First-principles data

- Mg4Co in I4/m, Li substituting for Mg, 1 in 20: hybrid DFT (HSE06) energy of substitution 0.30 eV
- MgZn$_4$ in C2/m, Al$_{Zn}$ defect (site 1 of 2), 1 in 24: MACE-MPA-0 (machine-learned potential) energy of substitution 0.10 eV
- Sr$_2$MgIr$_4$Ge$_3$ in P$\bar{4}$m2, Zn$_{Mg}$ defect, 1 in 4: MACE-MPA-0 (machine-learned potential) energy of substitution 0.17 eV
- La$_4$AgGa in P4/mcc, Hf$_{La}$ defect, 1 in 16: DFT (PBEsol) energy of substitution 0.84 eV
- AgAuGa$_2$Se$_4$ in I$\bar{4}$, Cd$_{Ag}$ defect, 1 in 5: DFT (r2SCAN) energy of substitution 0.09 eV
- TiPt$_4$Se$_{10}$ in P$\bar{3}$m1, Al$_{Pt}$ defect (site 1 of 2), 1 in 12: r²SCAN+D3(BJ) energy of substitution -1.22 eV
- cubic BaSnO3 in Pm-3m, Co substituting for Sn, 1 in 8: DFT (PBEsol) energy of substitution 3.96 eV
- CsRbTl2I4 in P2/m, Pb substituting for Tl (site 1 of 2), 1 in 8: BEEF-vdW (remark: doubtful: it includes the strain energy of another functional's geometry) energy of substitution 1.64 eV
- CaYIr$_4$ in F$\bar{4}$3m, Lu$_{Y}$ defect, 1 in 4: vdW-DF-cx (remark: doubtful: it includes the strain energy of another functional's geometry) energy of substitution 0.08 eV
- V6Cr5Al in C2/m, Mn substituting for V (next to 1 Al, 7 Cr and 6 V), 1 in 12: DFT (PBEsol) energy of substitution -0.07 eV
- LiNbO3-type zinc metastannate, Hf$_{Sn}$ defect, 1 in 8: MACE-MPA-0 (machine-learned potential) energy of substitution -5.55 eV
- TiMnCu$_4$Ga$_2$ in P4/mmm, W$_{Ti}$ defect, 1 in 4: PET-OMat-S (machine-learned potential) energy of substitution 2.37 eV
- NbS in P3m1, Re substituting for Nb, 1 in 18: TM (remark: doubtful: it includes the strain energy of another functional's geometry) energy of substitution 3.04 eV
- LaFeSn3 in I4mm, Ni substituting for Fe, 1 in 5: DFT (r2SCAN) energy of substitution -1.40 eV
- Mg$_3$Sn$_2$ZnO$_6$ in Pm, Sb$_{Sn}$ defect (site 1 of 2), 1 in 4: HSE06+D3(BJ) (remark: doubtful: it includes the strain energy of another functional's geometry) energy of substitution 1.69 eV
- PtTe in R$\bar{3}$m, S$_{Te}$ defect, 1 in 14: PET-MAD-S 1.6 (machine-learned potential) (remark: doubtful: it includes the strain energy of another functional's geometry) energy of substitution 0.21 eV